Q: What does RPBE on rescaled r2SCAN geometries give for Br trapped at a vacancy in W (Pm-3n) (the lowest of the inequivalent W sites, vacancies in equilibrium, under 1 bar each of HBr and H2, if no compound forms) (remark: not checked against measurements)?
A: The log10 of the solubility in Br atoms per host atom (100 °C) is -81.2, the log10 of the solubility in Br atoms per host atom (400 °C) is -47.1 and the log10 of the solubility in Br atoms per host atom (800 °C) is -31.2.